DFT results

Calculations on VGaO4 (No. 141) (at the lattice parameters of ScVO4) with r2SCAN+D3(BJ)-ATM (remark: without LO-TO splitting) yield a highest phonon wavenumber at q = 0 (without LO–TO splitting) of 843 cm⁻¹.